DFT-r2SCAN gives Mg2Pd5Pt (Pbam, #55) a ΔH_f of -0.5 eV per atom.